First-principles data

formula; symmetry; case; method; remark; result; observed
SnSc2Se2Te2; P1; -; DFT (PBEsol); -; energy relative to the Imm2 ordering 6.604 meV atom⁻¹; -
Sc₄Ni; I4/m, tetragonal; -; PET-OMat-S (machine-learned potential); -; lowest optical phonon frequency at Γ (imaginary shown as negative) 68.94 cm⁻¹; -
PbRuO₃; P2₁/m, monoclinic; at 4 GPa; MACE-MPA-0+D3(BJ) (machine-learned potential); doubtful: it relaxed to a cell whose proportions differ from the given one's by over 8%; atomic volume 12.9 Å³ per atom; -
Sc₄In₃N₇; I4/mmm, tetragonal; I4/mmm order with 38% unlike pairs; DFT (PBEsol); -; atomic volume 11.8 Å³ per atom; -
ZrGaZn2; I4/mmm; -; r2SCAN meta-GGA; -; atomic volume 16.9 Å³ per atom; -
K₂MgPbI₆; Fm-3m, cubic; -; MS-B86bl; -; electron effective mass m* 0.27 m_e; -
W₂VReS₈; Imm2, orthorhombic; -; r2SCAN meta-GGA; doubtful: it includes the strain energy of another functional's geometry; enthalpy of formation -0.89 eV/atom; -
SrCuMnGe₂; I-4m2, tetragonal; -; vdW-DF; doubtful: it includes the strain energy of another functional's geometry; enthalpy of formation -0.31 eV/atom; -
CoZn₃; I4/mmm, tetragonal; on the lattice of CoNi3; HISS; -; total magnetic moment per atom 0.27 μB/atom; -
SrAuAl2Ge; I4mm; at 1 GPa; r2SCAN meta-GGA; -; atomic volume 20.6 Å³ per atom; -
Sn₃Br₄I₂; P-3m1, trigonal; +2% biaxial strain in the (0001) plane, other dimensions held; ωB97X; -; computed lowest direct bandgap 6.620 eV; -
HfZrSn₂S₈; P2/m, monoclinic; +2.25% shear strain between [100] and [010]; SCAN+rVV10; -; "ΔE vs. the undeformed cell 1.661 meV atom⁻¹; τ 1.013 GPa"; -
MnRu₈Pt₂Pd; Amm2, orthorhombic; -; MACE-MPA-0 (machine-learned potential); "not the ground state; without LO-TO splitting"; top zone-centre optical mode 187 cm⁻¹; -
orthorhombic BaCu₂Se₂; -; +3% biaxial strain in the (001) plane; BEEF-vdW; -; "median optical transition energy E_med 3.606 eV; ΔE vs. the undeformed cell 10.51 meV atom⁻¹; mean biaxial stress (tension positive) 2.297 GPa"; -
CuSnGeO₅; C2/c, monoclinic; on the lattice of CdSnGeO5; HSE06 hybrid DFT; -; computed E_g 2.57 eV; -
YAlO₂S; P4mm, tetragonal; -3.6% biaxial strain in the (001) plane, other dimensions held; LAK; -; "absorption edge at α = 10 μm⁻¹ 5.109 eV; reflectance at 589 nm 12.97 %; refractive index at a wavelength of 589 nm 2.126; extinction coefficient k at 589 nm 0.000; refractive index at a wavelength of 193 nm 2.736; extinction coefficient k at 193 nm 0.666"; -
UPSe; P4/nmm; -; DFT (PBEsol); -; "near-Fermi-level density of states (DOS, window half-width ≈ 0.2 eV) 1.936 states/eV per atom; degree of spin polarisation around E_F 79.02 %; highest spin magnetic moment among all atomic sites 1.965 μB"; ordered moment 1.4 μB (ZrSiS type, for U)
Cs₂NaNF₆; Fm-3m, cubic; -; r2SCAN meta-GGA; -; electron effective mass m* 1.64 m_e; -
TiPt₂Se₅Te; Cm, monoclinic; -; r²SCAN+rVV10; -; computed E_g 0.26 eV; -
C20H16; P-1; at 3 GPa; HISS; -; computed E_g 3.89 eV; -
GdSiO; R-3m, rhombohedral; -; DFT (PBEsol); -; highest spin magnetic moment among all atomic sites 6.755 μB; -
V₃Ru₂; P4/mmm, tetragonal; -; r²SCAN+rVV10; -; near-Fermi-level density of states (DOS, window half-width ≈ 0.2 eV) 1.059 states/eV per atom; -
Sr₃Mg₂P₄; C2/m, monoclinic; -; r2SCAN meta-GGA; -; "minimum first-shell coordination distance d_min of Sr 3.079 Å; longest Sr bond length in the first coordination shell 3.649 Å"; -
Fe₃PtNi₂; Cmmm, orthorhombic; +2.4% shear strain between [001] and [100]; SevenNet-l3i5 (machine-learned potential); -; "ΔE vs. the undeformed cell 1.500 meV atom⁻¹; τ 1.636 GPa"; -